DFT results

r²SCAN+rVV10 predicts that the reaction Hf(NMe2)4 → C8H23HfN4* + H* (by C-H scission; Hf(NMe2)4 = tetrakis(dimethylamido)hafnium) at a full inhibitor layer of benzenethiol (bound by PhSH → C6H5S* + ½ H2; 5.4 per nm²), less one molecule per cell, on clean Cu(111) (supercell area of 1.48 nm²) (remark: a surface atom is drawn up, over an unknown barrier; an unconfirmed saddle; the inhibitors move aside, over an unknown barrier) has a Bader charge on the reacting Cu atom in the transition state of 0.41 e, a Bader charge on the reacting C atom in the transition state of 0.28 e and a Bader charge on the reacting H atom in the transition state of -0.09 e.